Simulation summary

Formula	Symmetry	Case	Theory	Remark	Result
Mg2Sc3Pd4	-	(0001) film, about 9 Å thick (on the ordered crystal's own axes), with Y for the outermost Sc	DFT-HSE06	-	average DOS within approximately ±0.2 eV of the Fermi level 0.566 states/eV per atom
Y$_{3}$ZnGa$_{2}$	-	(110) slab, ≈10 Å thick, Ga → In substitution at the outermost Ga sites	DFT-PBEsol	-	average nearest-neighbor distance 3.015 angstrom; separation of the outermost nuclei along the surface normal 7.634 angstrom; substituent–host nearest-neighbor distance in the film 3.065 angstrom
triclinic Ca$_{3}$SiO$_{4}$Br$_{2}$	P$\bar{1}$, No. 2	-	MACE-MPA-0 (machine-learned potential)	-	G$_{Hill}$ 18.15 GPa; Young's modulus (Voigt–Reuss–Hill average) 46.88 GPa; ν (Hill average) 0.291; longitudinal sound speed in the polycrystalline material 4.302 km s⁻¹; transverse elastic wave velocity in the polycrystal 2.334 km s⁻¹; Debye temperature derived from elastic moduli 292.9 K
VPd3	Pm-3m	K substituting for V, 1 in 8	DFT-PBEsol	-	average DOS within approximately ±0.4 eV of the Fermi level 0.925 states/eV per atom; spin polarization near the Fermi level 52.61 %; net magnetic moment of the simulation cell (spin only) 5.785 μ_B; maximum local spin moment 1.339 μ_B
monoclinic RbHgF$_{2}$Br(110) surface	P2$_{1}$/m, No. 11	slab thickness = 11.7 Å	DFT (LDA)	doubtful: it includes the strain energy of another functional's geometry	E$_{surf}$ 0.25 J m⁻²
monoclinic Hf$_{2}$In	P2$_{1}$/m, No. 11	-	DFT-PBEsol	doubtful: it relaxed to a cell whose proportions differ from the given one's by over 8%	average DOS within approximately ±0.4 eV of the Fermi level 0.778 states/eV per atom; G$_{Hill}$ 50.28 GPa; Young's modulus (Voigt–Reuss–Hill average) 131.3 GPa; ν (Hill average) 0.305; longitudinal sound speed in the polycrystalline material 3.812 km s⁻¹; transverse elastic wave velocity in the polycrystal 2.018 km s⁻¹
cubic TiMnPtAl	F$\bar{4}$3m, No. 216	Co substituting for Pt, substituted fraction x = 1/8	DFT (LDA)	doubtful: the moment doesn't fit the electron count, so bands are partly filled on this k-mesh	net magnetic moment of the simulation cell (spin only) 0.778 μ_B; maximum local spin moment 0.936 μ_B
BaPd2P2	Cmme	Co substituting for Pd (4-fold site), 1 in 12	DFT-PBEsol	-	ΔE$_{sub}$ 0.59 eV
orthorhombic Ti$_{3}$Nb$_{13}$	Amm2, No. 38	Ta substituting for Nb (site 3 of 7), substituted fraction x = 1/26	r2SCAN+SOC	doubtful: it includes the strain energy of another functional's geometry	ΔE$_{sub}$ 0.01 eV
cubic Pd$_{2}$NiZn	Fm$\bar{3}$m, No. 225	neutral Zn vacancy, 32-atom host supercell	PBEsol+DMFT	-	largest long-lived d-shell local moment in the paramagnetic state 0.898 μ_B; maximum equal-time d-shell moment 1.040 μ_B
stibnite (antimony sulfide)	-	Ge substituting for Sb (3-fold site), substituted fraction x = 1/16	DFT-r2SCAN	-	net magnetic moment of the simulation cell (spin only) 1 μ_B; maximum local spin moment 0.216 μ_B
cubic TiNiZnIn	F$\bar{4}$3m, No. 216	neutral Ni vacancy, 32-atom supercell, referenced to the pure elements	DFT-PBEsol	-	E$_{f}$ 1.22 eV